Within DFT (PBEsol), orthorhombic Ag2CuPS4 in Fmm2, #42 is found to have an energy relative to the I-4 order of 33.67 meV/atom.
orthorhombic MgAg2GeSe4 in Ama2, #40 was studied in PBEsol+D3 (remark: doubtful: it includes the strain energy of another functional's geometry), where its energy relative to the I-4 order equals 8.156 meV/atom.
stannite Cu2ZnGeS4 in I-42m was studied in PET-OMat-S (machine-learned potential), where its energy relative to the I-4 order equals 2.316 meV/atom.
orthorhombic MgAl2Se4 in Ama2, #40 was studied in r2SCAN0 (remark: doubtful: it includes the strain energy of another functional's geometry), where its energy relative to the I-4 order equals 40.97 meV/atom.
Within HSE06 hybrid DFT, orthorhombic Ag2ZnCl4 in Aem2, #39 (remark: doubtful: it includes the strain energy of another functional's geometry) is found to have an energy relative to the I-4 order of 33.45 meV/atom.
Within M06-SX, orthorhombic Ag2InAsS4 in Ama2, #40 (remark: doubtful: it includes the strain energy of another functional's geometry) is found to have an energy relative to the I-4 order of -75.37 meV/atom.
MgCdGe2As4 in P1 was studied in optB88-vdW (remark: doubtful: it includes the strain energy of another functional's geometry), where its energy relative to the I-4 order equals -0.222 meV/atom.
orthorhombic Li2InBS4 in Fmm2, #42 was studied in DFT (PBEsol), where its energy relative to the I-4 order equals 23.26 meV/atom.
Within r2SCAN meta-GGA, orthorhombic LiGaSnSe4 in Aem2, #39 is found to have an energy relative to the I-4 order of 47.85 meV/atom.
orthorhombic CdSnZn2Te4 in Ama2, #40 was studied in r2SCAN meta-GGA (remark: doubtful: it includes the strain energy of another functional's geometry), where its energy relative to the I-4 order equals 3.503 meV/atom.
orthorhombic ZnGa2Po4 in Fmm2, #42 was studied in r2SCAN meta-GGA (remark: doubtful: it includes the strain energy of another functional's geometry), where its energy relative to the I-4 order equals 7.870 meV/atom.
Within vdW-DF-cx, orthorhombic ordered Hg0.5Zn0.5SnSb2 in Aem2, #39 (remark: doubtful: it includes the strain energy of another functional's geometry) is found to have an energy relative to the I-4 order of 15.74 meV/atom.
Within r2SCAN0, orthorhombic Cu2InBSe4 in Aem2, #39 (remark: doubtful: it includes the strain energy of another functional's geometry) is found to have an energy relative to the I-4 order of 39.05 meV/atom.
orthorhombic copper cadmium tin selenide (Cu2CdSnSe4) in Aem2, #39 was studied in DFT-LDA (remark: doubtful: it includes the strain energy of another functional's geometry), where its energy relative to the I-4 order equals 57.19 meV/atom.